First-principles data

Au₃AgZn₄ (space group R3̄m), under +2.25% shear between [0001] and [112̄0] by PBEsol -> wavenumber of the lowest-lying optical phonon at the Brillouin zone centre (negative if imaginary) 43.04 cm-1
BaSbO₃ (space group R3), same cell size and shape as BaBiO₃ by PBEsol -> wavenumber of the lowest-lying optical phonon at the Brillouin zone centre (negative if imaginary) -85.02 cm-1
Ba₂Ag₅LaSe₅S (space group Cm) by r2SCAN -> wavenumber of the lowest-lying optical phonon at the Brillouin zone centre (negative if imaginary) 32.18 cm-1, mean electronic dielectric constant ε_∞ 6.970, n_avg (long-wavelength limit, mean over directions) 2.640
La₂CoNiO₆ (space group R3̄) by r2SCAN -> wavenumber of the lowest-lying optical phonon at the Brillouin zone centre (negative if imaginary) 80.14 cm-1
AlB3As4 (space group R3m), at 5 GPa by r2SCAN -> wavenumber of the lowest-lying optical phonon at the Brillouin zone centre (negative if imaginary) 72.84 cm-1
HfSnGe2O8 (space group Cm) by r2SCAN -> wavenumber of the lowest-lying optical phonon at the Brillouin zone centre (negative if imaginary) 90.46 cm-1
Cr2InB2 (space group Cmmm), +4.5% uniaxial strain along [010] by r2SCAN -> wavenumber of the lowest-lying optical phonon at the Brillouin zone centre (negative if imaginary) 96.88 cm-1
Sc₂ZrSe₄ (space group Cmmm) by PBEsol -> wavenumber of the lowest-lying optical phonon at the Brillouin zone centre (negative if imaginary) 82.32 cm-1, λ 0.542, mean free path of electrons at 300 K 3.561 nm
CaAuGe (space group P6̄m2) by PBEsol -> wavenumber of the lowest-lying optical phonon at the Brillouin zone centre (negative if imaginary) 97.13 cm-1
AlPd2 (space group I4/mmm), on the lattice of AlAu2 by PBEsol -> wavenumber of the lowest-lying optical phonon at the Brillouin zone centre (negative if imaginary) 94.20 cm-1
CsRbLi₂Te₂ (space group P4mm) by SevenNet-l3i5 (machine-learned potential) -> wavenumber of the lowest-lying optical phonon at the Brillouin zone centre (negative if imaginary) 43.51 cm-1
YAuZn₂Ga (space group I4̄m2) by PBEsol -> wavenumber of the lowest-lying optical phonon at the Brillouin zone centre (negative if imaginary) 57.42 cm-1
rhombohedral Bi2Se3 (space group R-3m), +2.4% uniaxial strain along [11-20] by HSE06+D3(BJ) -> wavenumber of the lowest-lying optical phonon at the Brillouin zone centre (negative if imaginary) 43.22 cm-1
Hf4AuZnN2 (space group P-6m2) by PET-MAD-S 1.6 (machine-learned potential) -> wavenumber of the lowest-lying optical phonon at the Brillouin zone centre (negative if imaginary) 43.73 cm-1
LaPdMnGe₂ (space group I4̄m2), under an applied pressure of 10 GPa by r2SCAN -> wavenumber of the lowest-lying optical phonon at the Brillouin zone centre (negative if imaginary) 88.95 cm-1
In4Al2PAs5 (space group P3m1) by PBEsol -> wavenumber of the lowest-lying optical phonon at the Brillouin zone centre (negative if imaginary) 29.76 cm-1
ScAu₂Si₂ (space group I4/mmm) by HISS -> wavenumber of the lowest-lying optical phonon at the Brillouin zone centre (negative if imaginary) 33.51 cm-1
Ba₂HFI₂ (space group P4̄m2) by PBEsol -> wavenumber of the lowest-lying optical phonon at the Brillouin zone centre (negative if imaginary) 64.87 cm-1, mean electronic dielectric constant ε_∞ 4.375, n_avg (long-wavelength limit, mean over directions) 2.092, double refraction (n_e − n_o) -0.003
Pd2CuSn4 (space group R-3m) by r2SCAN -> wavenumber of the lowest-lying optical phonon at the Brillouin zone centre (negative if imaginary) 50.46 cm-1
Ag₂ZnGeS₃Te (space group Cm), same cell size and shape as Ag₂ZnSnS₃Te by PBEsol -> wavenumber of the lowest-lying optical phonon at the Brillouin zone centre (negative if imaginary) 46.19 cm-1
VNi₅ (space group C2/m), uniaxially strained by +1% along [001] by r2SCAN -> wavenumber of the lowest-lying optical phonon at the Brillouin zone centre (negative if imaginary) 181.1 cm-1
WRu3Al2 (space group P4/mmm), +1% biaxial strain in the (100) plane by PET-OMat-S (machine-learned potential) -> wavenumber of the lowest-lying optical phonon at the Brillouin zone centre (negative if imaginary) 99.60 cm-1
ordered Mg₀.₇₅Zn₀.₂₅O (space group Pm3̄m), biaxial ε_∥ = -1%, (001) plane by PBEsol -> wavenumber of the lowest-lying optical phonon at the Brillouin zone centre (negative if imaginary) 175.1 cm-1, mean κ_lat (T = 300 K) 24.14 W m⁻¹ K⁻¹, lattice thermal conductivity κ_⊥ (normal to c) at 300 K 24.78 W m⁻¹ K⁻¹, lattice thermal conductivity in the c direction at 300 K 22.86 W m⁻¹ K⁻¹, average κ_L at 300 K (isotopically pure) 25.18 W m⁻¹ K⁻¹
Mo₄W₅ (space group P3̄m1), under +4.5% shear between [11̄00] and [0001] by EAM (force field) -> wavenumber of the lowest-lying optical phonon at the Brillouin zone centre (negative if imaginary) 112.2 cm-1